Simulation summary

Task: estimate the band alignment (HSE06, as a correction to r2SCAN) result for the (10-1) pseudowollastonite-type strontium metagermanate surface.
Answer: HSE06 conduction band offset relative to GaN 0.37 eV, valence-band discontinuity ΔE_v seen by holes from GaN (HSE06 hybrid functional) 1.72 eV and lower of the electron and hole barriers from GaN (HSE06, most stable facet) 0.37 eV

Q: What does band alignment (HSE06, as a correction to r2SCAN) give for the (101) lanthanum orthoborate surface (#62)?
A: The HSE06 conduction band offset relative to GaN is 3.23 eV, the valence-band discontinuity ΔE_v seen by holes from GaN (HSE06 hybrid functional) is 0.24 eV and the lower of the electron and hole barriers from GaN (HSE06, most stable facet) is 0.24 eV.

Q: What does band alignment (HSE06, as a correction to r2SCAN) give for the (010) lanthanum calcium oxoborate surface (#8) (remark: a learned potential puts a cut that couldn't be used 0.30 J/m² lower)?
A: The HSE06 conduction band offset relative to GaN is 2.76 eV, the valence-band discontinuity ΔE_v seen by holes from GaN (HSE06 hybrid functional) is 0.11 eV and the lower of the electron and hole barriers from GaN (HSE06, most stable facet) is 0.11 eV.

Task: estimate the band alignment (HSE06, as a correction to r2SCAN) result for the (001) strontium metavanadate surface (#62).
Answer: HSE06 conduction band offset relative to GaN -0.56 eV, valence-band discontinuity ΔE_v seen by holes from GaN (HSE06 hybrid functional) 1.86 eV and lower of the electron and hole barriers from GaN (HSE06, most stable facet) -0.56 eV

Task: estimate the band alignment (HSE06, as a correction to r2SCAN) result for the (12-1) LaY3Sc4O12 surface (#6).
Answer: HSE06 conduction band offset relative to GaN 2.12 eV, valence-band discontinuity ΔE_v seen by holes from GaN (HSE06 hybrid functional) 0.87 eV and lower of the electron and hole barriers from GaN (HSE06, most stable facet) 0.87 eV

Q: What does band alignment (HSE06, as a correction to r2SCAN) give for the (10-10) surface of SrSnO3 (P63/mmc)?
A: The HSE06 conduction band offset relative to GaN is -0.34 eV, the valence-band discontinuity ΔE_v seen by holes from GaN (HSE06 hybrid functional) is 0.04 eV and the lower of the electron and hole barriers from GaN (HSE06, most stable facet) is -0.34 eV.

Task: estimate the band alignment (HSE06, as a correction to r2SCAN) result for the (001) surface of SrNb2O4 (Pbcm) (against: GaN).
Answer: HSE06 conduction band offset relative to GaN 1.65 eV, valence-band discontinuity ΔE_v seen by holes from GaN (HSE06 hybrid functional) -2.99 eV and barrier height min(Φ_e, Φ_h) from GaN at the HSE06 level -2.99 eV

Q: What does band alignment (HSE06, as a correction to r2SCAN) give for the (121) orthorhombic lanthanum gallium oxide surface?
A: The HSE06 conduction band offset relative to GaN is 1.18 eV, the valence-band discontinuity ΔE_v seen by holes from GaN (HSE06 hybrid functional) is 1.07 eV and the lower of the electron and hole barriers from GaN (HSE06, most stable facet) is 1.07 eV.